- single Mo adatom at an A step (with a square microfacet) of Re(0001): RPBE (remark: the same calculation in r2SCAN+rVV10 missed its lab check on barriers) upper-terrace surface diffusion activation energy, hop mechanism 0.456 eV, ledge diffusion barrier, hopping at the foot of the step 0.747 eV, step-descent barrier by hopping, from the upper step edge 1.053 eV, EES (hopping), descent saddle relative to terrace saddle 0.714 eV, downhill exchange barrier at the step, from the upper edge 0.725 eV, EES (exchange), descent saddle relative to terrace saddle 0.386 eV
- water-induced Al–N bond scission in aqueous AlCl2(H2O)-NHAl(OH)2(H2O) (a molecular model of AlN), neat H₂O, hydrolytic route, 3 added explicit H₂O: ωB97M-V/SMD//B3LYP-D4 (remark: this method missed its lab check; includes the metal's uptake of water; the metal may hold too few waters; forms with a further bridge, which can be much lower, were left out) free energy of the pre-reaction complex with respect to the isolated reactants at 25 °C -22.9 kJ/mol, ΔGTS (relative to separated reactants, Al-N breaking, H transfer, T = 25 °C) 39.3 kJ/mol, free energy of the product complex with respect to the isolated reactants at 25 °C -66.5 kJ/mol